Task: estimate the MACE-MPA-0 (machine-learned potential) result for AlCr4InMn6 [P4/mmm] (1 + 1 superlattice).
Answer: polycrystalline shear modulus in the Voigt-Reuss-Hill approximation 88.23 GPa, E_Hill 213.2 GPa, stiffness matrix element C11 225.6 GPa, stiffness matrix element C12 58.89 GPa, stiffness matrix element C13 80.07 GPa and stiffness matrix element C33 205.1 GPa

Q: What does PET-MAD-S 1.6 (machine-learned potential) give for AuBaGa [Pnma]?
A: The polycrystalline shear modulus in the Voigt-Reuss-Hill approximation is 14.89 GPa, the E_Hill is 40.16 GPa, the highest Gamma-point phonon wavenumber of the calculated cell is 140.1 1/cm, the isotropic Poisson ratio (VRH) is 0.349, the aggregate compressional wave velocity VP is 2.720 km s⁻¹ and the transverse acoustic velocity vT in polycrystalline form is 1.312 km s⁻¹.